Formula, Method, Result
"As substituting for Ge in plane 1 at the interface of amorphous Ti0.50(Si,Ge)0.50 on Si0.5Ge0.5 (site 3, with 1 Ti, 2 Ge and 2 Si neighbors, sample 17)", "PET-MAD (a learned potential, unrelaxed)", ΔE_seg (bulk reference) -0.258 eV
"Sb substituting for Si in plane 2 (site 1, 4 Si neighbors) at the a-Ti0.50Si0.50/Si interface, sample 15", "PET-MAD (a learned potential, unrelaxed)", ΔE_seg (bulk reference) 0.216 eV
"In-doped a-Ti0.62(Si,Ge)0.38/Si0.5Ge0.5 contact sample 1 (dopant on Si site 1, plane 3, coordination: 2 Ge + 2 Si)", "HSE06 (VASP, unrelaxed)", ΔE_seg (bulk reference) -0.357 eV; change in n-type Schottky barrier height 0.523 eV
"Sb substituting for Si in plane 2 (site 4, 4 Si neighbors) at the a-Ni0.50Si0.50/Si interface, sample 3", "PET-MAD (a learned potential, unrelaxed)", ΔE_seg (bulk reference) -0.398 eV
"substitutional S on Si site 2, coordinated by 4 Ti and 2 Si, on the film side of the interface between Si and amorphous Ti0.50Si0.50 (wide sample 3)", "r2SCAN (VASP, unrelaxed)", ΔE_seg (bulk reference) -2.18 eV; change in n-type Schottky barrier height -0.025 eV
"S_Ge at the a-Ti0.50Ge0.50/Ge contact (sample 3, plane 1, site 4, neighbours: 2 Ti, 3 Ge)", "r2SCAN (VASP, relaxed, force limit: 0.01)", ΔE_seg (bulk reference) -1.96 eV; change in n-type Schottky barrier height -0.288 eV; dopant-induced volume change -3.70 Å³
"In_Si at the a-Ti0.50Si0.50/Si contact (sample 22, plane 2, site 4, neighbours: 1 Ti, 4 Si)", "PET-MAD (a learned potential, unrelaxed)", ΔE_seg (bulk reference) -1.04 eV
"Al_Si defect at film site 5 of Si/a-Ti0.50Si0.50 interface sample 9 (coordination environment: 7 Ti, 1 Si)", "PET-MAD (a learned potential, unrelaxed)", ΔE_seg (bulk reference) 0.0945 eV
"P_Si at the a-Ti0.50Si0.50/Si contact (sample 17, plane 2, site 4, neighbours: 3 Ti, 3 Si)", "r2SCAN (VASP, relaxed)", ΔE_seg (bulk reference) -0.463 eV; change in n-type Schottky barrier height -0.188 eV; dopant-induced volume change -1.92 Å³
"Se for Si in the film (site 8, with 6 Ti and 2 Si as neighbours) at a contact of amorphous Ti0.50Si0.50 on Si, wide sample 1", "PET-MAD (a learned potential, unrelaxed)", ΔE_seg (bulk reference) -1.44 eV
"B for Si in plane 5 (site 1, with 4 Si as neighbours) at a contact of amorphous Ti0.50Si0.50 on Si, sample 1", "PET-MAD (a learned potential, unrelaxed)", ΔE_seg (bulk reference) -0.0699 eV
"Ga for Si in plane 4 (site 1, with 4 Si as neighbours) at a contact of amorphous Ti0.33Si0.67 on Si, sample 1", "r2SCAN (VASP, relaxed)", ΔE_seg (bulk reference) -0.228 eV; change in n-type Schottky barrier height 0.601 eV; dopant-induced volume change -0.508 Å³